* TaNi2Al3 (P4/mmm): PBEsol lowest optical phonon frequency at Γ (imaginary shown as negative) 108.3 cm-1
* TaWMo4 (Cmmm): EAM (force field) lowest optical phonon frequency at Γ (imaginary shown as negative) 133.3 cm-1